{"compound": "bare W(110) versus AlN(0001), with NH2 on three in four of the top Al atoms and NH3 on the rest", "system": "initial uptake of tetrakis(dimethylamido)hafnium after the inhibitor 3-hexyne (100 Pa; a full layer wherever it stays), precursor at 10 Pa", "method": "transition-state theory on optB88-vdW//r2SCAN+rVV10 (no better than guessing on published processes)", "remark": "r2SCAN+rVV10 missed its lab check on sticking probabilities; first steps on ideal surfaces, not a film's selectivity; this approach missed its lab check on selectivity; uptake on W(110) is rough", "log10 of the W(110)/AlN uptake rate ratio at 150 °C": -13.0, "log10 of the W(110)/AlN uptake rate ratio at 250 °C": -11.0, "log10 of the W(110)/AlN uptake rate ratio at 350 °C": -9.6}
{"compound": "SiCO glass without hydrogen (carbon content 9 at.%, represented by Si42C10O64)", "system": "reaction Si-O + NH3 → Si-NH2 + H-O of one molecule with one Si-O bond, for one 1.67 Å Si–O bond chosen for its low-energy transition state, attacked Si coordinated by 4 O, leaving O by 2 Si, Si–O–Si angle 158°", "method": "PBE0-D3(BJ) on r2SCAN+rVV10 geometries", "remark": "barely checked against measurements; the glass is a bond-switching model; probably about 0.2 eV too low, to judge by coupled cluster on molecules", "saddle-point energy (isolated molecule + pristine glass taken as zero) [eV]": -0.47}
{"compound": "aqueous cleavage of the Si-Si bond of SiH3-SiH3 (a cluster model of silicon) by two HF", "system": "with 3 extra waters treated explicitly, 1 mol L⁻¹ preassembled etchant, direct pathway involving no adduct", "method": "ωB97M-V/C-PCM//B3LYP-D4", "remark": "this method missed its lab check; the change with temperature is unreliable", "log10 of the Eyring rate constant per bond (s⁻¹) at 80 °C and 1 M preassociated etchant": -7.6}
{"compound": "SiGe (F-43m) with Sb on 3.12% of the Si sites (7.3×10²⁰ cm⁻³)", "system": "ordered alloy, periodic array of neutral dopants, at the undoped r2SCAN lattice, no spin-orbit coupling", "method": "LAK on r2SCAN geometries", "remark": "the same calculation in HSE06 missed its lab check", "height of the Fermi level above the valence band top [eV]": 1.311, "optical effective mass of electrons m*_opt [m_0]": 0.383, "plasma energy E_p without background dielectric screening [eV]": 1.62}
{"compound": "hydroxylated monoclinic ZrO2(-111) surface (4.5 bridging OH/nm²)", "system": "surface O atom (bonded to H and Zr, and to Hf of the adsorbate; 0.8 Å above the adsorbate-free surface's top heavy atom) beside reacted Hf(NEtMe)4 (turned into C12H33HfN4 (with H from the slab, on O and Zr)), adsorbed at a surface density of 0.75 × 10¹⁴ per cm²", "method": "PBEsol ΔSCF on r2SCAN+rVV10 geometries", "remark": "its lab check passed, but had no case like this; other products may be lower", "O 1s binding energy (referenced to the vacuum level of the adsorbate-free surface, calibrated to one measured line) [eV]": 536.12, "O 1s binding energy shift relative to the substrate peak [eV]": 1.30}
{"compound": "amorphous InGaZnO4 of low density (5.24 g/cm³)", "system": "O atom (bonded to 1 In, 1 Ga and 1 Zn; 2.95 Å from the defect) at an O vacancy holding two H (charge 0; as two H on metals; the missing O was bonded to 2 Ga and 2 Zn; nearest metals Ga at 1.8 Å, Zn at 2.1 Å, Ga at 2.7 Å, Zn at 2.7 Å and Zn at 3.6 Å)", "method": "HSE06 on r2SCAN geometries", "remark": "such values missed their lab check; a learned potential made the glass; includes a lasting rearrangement of the glass", "¹⁷O QCC (C_Q) [MHz]": 4.95}
{"compound": "dissociation of gaseous Rh(SiH3)(CO)4 into Rh(SiH3)(CO)3 and CO", "method": "B2GP-PLYP-D3(BJ)//ωB97X-D3(BJ)", "remark": "not checked against measurements", "D_0 [eV]": 1.03}
{"compound": "low-cristobalite SiO2 (101) facet terminated by single silanols at 4.9/nm²", "system": "Cl atom (bonded to B) of intact adsorbed BCl3, adsorbed at a surface density of 0.61 × 10¹⁴ per cm²", "method": "r2SCAN ΔSCF on r2SCAN+rVV10 geometries", "remark": "not checked against measurements", "ΔE_B(Cl 2p3/2) relative to B-bonded Cl in BCl3 gas [eV]": -2.08, "initial-state contribution to the Cl 2p3/2 core-level shift relative to Cl bonded to B in gas-phase BCl3 [eV]": -1.38, "final-state effect on the Cl 2p3/2 core-electron binding energy shift from Cl bonded to B in gaseous BCl3 [eV]": -0.70}
{"compound": "N2(ads) → 2 N(ads) on Ir(211) with 11.0 preadsorbed F atoms per nm²", "system": "lateral cell area: 1.09 nm²", "method": "optB88-vdW//rev-vdW-DF2", "remark": "the same calculation in rev-vdW-DF2 missed its lab check on clean surfaces' barriers; the layer rearranges into a higher form than its reference, and a lower one may exist; the barrier may be too high, as the path starts above the reactants' lowest state", "barrier height from the adsorbed reactant to the transition state [eV]": 2.30, "reverse activation energy relative to the separately adsorbed products [eV]": 0.45}
{"compound": "hydroxyl-terminated beta-Ga2O3(010) with 5.8 terminal and 5.8 bridged OH per nm²", "system": "band of the O-H stretch of OH bonded to Ga (4 modes per cell), A_cell = 1.4 nm²", "method": "r2SCAN+rVV10", "remark": "not checked against measurements; noisy force constants", "per-cell infrared absorption intensity for light polarized normal to the surface [km/mol]": 61}
{"compound": "clean Si(001)-(2×1) apart from the reaction site", "system": "reaction SiHCl* → SiH* + Cl* (decomposition of an adsorbed fragment; the group's Cl moves to a surface Si atom that is two bonds from its site) bridging the two atoms of one dimer (Si and Si), lateral cell area of 2.36 nm²", "method": "rev-vdW-DF2//r2SCAN+rVV10", "remark": "not checked against measurements", "reaction energy [eV]": 0.03}
{"compound": "ReI3⁻(g) → ReI2(g) + I⁻(g)", "method": "ωB97M-V//ωB97X-D3(BJ)", "remark": "not checked against measurements", "D(0 K) [eV]": 2.14}
{"compound": "gaseous Ni(CO)2(N2)", "system": "name: dicarbonyl(dinitrogen)nickel", "method": "PBE0-D3(BJ)//ωB97X-D3(BJ)", "remark": "not checked against measurements; the double hybrid and the other functionals disagree", "vertical ionization potential [eV]": 8.05, "IP_ad [eV]": 7.55, "E(neutral) − E(anion) with both at the neutral equilibrium geometry [eV]": 0.76, "EA (adiabatic) [eV]": 0.96, "VDE of the anion [eV]": 1.02}
{"compound": "Σ5 (310)[001] symmetric tilt coincidence-site-lattice boundary in CsCl-type RhAl with Cl occupying the Rh site", "system": "one segregated atom for every 0.84 nm² of boundary", "method": "PBEsol", "remark": "not checked against measurements", "Rice-Wang strengthening energy per solute atom (positive = strengthening, negative = embrittling), solute left at its as-cleaved site [eV]": -3.96}
{"compound": "CCHCHC(C)CHC on Rh(111)", "method": "optB88-vdW//rev-vdW-DF2", "remark": "the same calculation in rev-vdW-DF2 missed its lab check", "E_f (vs. CH4(g), H2(g)) [eV]": 7.57}
{"compound": "amorphous In-Ga oxide (In:Ga = 3:1)", "system": "O atom (of a hydroxyl; neighbours In at 2.15 Å (which has 6 O), In at 2.27 Å (5 O); H at 0.967 Å; 0.97 Å from the defect) at interstitial H (charge -1; as a hydroxyl; nearest metals In at 2.5 Å, In at 2.7 Å, In at 2.7 Å, In at 2.7 Å and In at 2.8 Å)", "method": "r²SCAN", "remark": "not checked against measurements; a learned potential made the glass; it may ionize in a larger cell; metals trap two of the electrons, and in HSE06 such forms are almost never as stable as charge +1; without the cell's charged background, about 0.2 eV higher per unit of positive charge; with the core hole its sign may differ", "O 1s binding energy shift in the initial-state approximation, relative to the O mean in the pristine film [eV]": 0.10, "initial-state contribution to the O 1s binding energy shift, referenced to the same atom with no defect present [eV]": 0.40}